DFT results

formula, symmetry, case, theory, result
Ga2Al4N3As3, P3m1, -, PBEsol, C33 209.4 GPa; C44 37.47 GPa; Poisson's ratio from the Hill-averaged bulk and shear moduli 0.327; isotropic aggregate VP 5.856 km/s; transverse sound velocity vt of the polycrystalline aggregate 2.969 km/s; θD^el 390.7 K
In5AlN4P2, P3m1, -, PET-OMat-S (machine-learned potential), C44 29.15 GPa; Poisson's ratio from the Hill-averaged bulk and shear moduli 0.342; Vickers hardness predicted by an empirical model 4.853 GPa; isotropic aggregate VP 4.937 km/s; transverse sound velocity vt of the polycrystalline aggregate 2.420 km/s; θD^el 308.0 K
BeHgGe2P4, I-4, -, HSEsol, computed band gap 1.56 eV
Pt2NiCu9, Cmmm, "(001) biaxial strain, ε∥ = +4.5%, ε⊥ = 0", PBEsol, computed band gap 0.00 eV